Sr₄In₂Ga(10-11) surface in R-3m, 9.5 Å thick layer | BEEF-vdW (remark: doubtful: it includes the strain energy of another functional's geometry) | surface formation energy: 0.6 J/m2